DFT results

formula & symmetry & theory & remark & formation energy referenced to the Cm phases of Sn$_{3}$Si$_{4}$C$_{3}$ and Ge$_{3}$Si$_{4}$C$_{3}$ [meV atom⁻¹] \\
\hline
C$_{3}$Ge$_{2}$Si$_{4}$Sn & Cm, #8 & DFT-r2SCAN & doubtful: the cell and its end members may not have kept one structure & 9.298 \\